First-principles data

Crystal	System	Functional	Remark	Ruthenium-carbon distance in the activated complex (bond being broken) [Å]	net atomic Bader charges summed over the adsorbate in the transition state [e]	Change in forward activation energy on including zero-point energy [eV]
reaction Ru(C2H5)Cp(CO)2* → Ru(C2H5)Cp(CO)* + CO* on Ru(10-15) precovered with 11.8 H per nm²	1.69 nm² cell	rev-vdW-DF2	the saddle has no imaginary mode on a rigid slab	2.44	-0.51	-0.02